Calculated properties

According to r2SCAN+rVV10, hexagonal tungsten disulfide in P63/mmc, hexagonal (2H polytype, in shear on (0001) along [1-100], other stresses relaxed) has a distance between the W-S neighbours that the load stretches most (at 0% shear strain) of 2.406 Å, a distance between the W-S neighbours that the load stretches most (at 1.4% shear strain) of 2.407 Å, a distance between the W-S neighbours that the load stretches most (at 2.4% shear strain) of 2.407 Å, a distance between the W-S neighbours that the load stretches most (at 3% shear strain) of 2.407 Å, a distance between the W-S neighbours that the load stretches most (at 3.5% shear strain) of 2.408 Å and a distance between the W-S neighbours that the load stretches most (at 4.4% shear strain) of 2.408 Å.